Within rev-vdW-DF2//r2SCAN+rVV10, bis(ethylcyclopentadienyl)ruthenium adsorbed on a full inhibitor layer of butyl(dimethylamino)dimethylsilane (bound by SiMe2(nBu)(NMe2) + H* → SiC6H15* + C2H7N; 0.7 per nm²) on methylated a-SiO2 (SiOCH model) with 2.8 Si-CH3 and 1.4 OH per nm² (1.45 nm² cell) (remark: not checked against measurements; one patch of a glass that a learned potential made; the slab may have a lower form) is found to have an adsorption energy for molecular (undissociated) adsorption, negative if favorable of -0.64 eV.
MoO2Cl2 adsorbed on a full inhibitor layer of bis(dimethylamino)dimethylsilane (bound by SiMe2(NMe2)2 → SiC4H12N* + C2H6N*; 1.3 per nm²) on clean W(110) (1.48 nm² cell) was studied in r2SCAN+rVV10 (remark: not checked against measurements), where its adsorption energy for molecular (undissociated) adsorption, negative if favorable equals -3.56 eV.
Within HSE06-D3(BJ)//r2SCAN+rVV10, pivalic acid adsorbed on a-Al2O3 with an OH site density of 7.2 sites/nm² (1.11 nm² cell) (remark: not checked against measurements; includes a surface proton's move; one patch of a glass that a learned potential made; the slab has a lower form) is found to have an adsorption energy for molecular (undissociated) adsorption, negative if favorable of -1.56 eV.
Within r2SCAN+rVV10, bis(tert-butylimido)bis(dimethylamido)molybdenum adsorbed on amorphous Si3N4 with 4.3 NH2 and 4.3 NH per nm² (2.33 nm² cell) (remark: not checked against measurements; one patch of a glass that a learned potential made; the slab has a lower form) is found to have an adsorption energy for molecular (undissociated) adsorption, negative if favorable of -1.11 eV.
Within optB88-vdW//r2SCAN+rVV10, (benzene)(1,3-cyclohexadiene)ruthenium adsorbed on a full inhibitor layer of acetic acid (bound by AcOH → C2H3O2* + ½ H2; 7.6 per nm²), less one molecule per cell, on clean Ru(0001) (1.57 nm² cell) (remark: not checked against measurements) is found to have an adsorption energy for molecular (undissociated) adsorption, negative if favorable of -0.67 eV.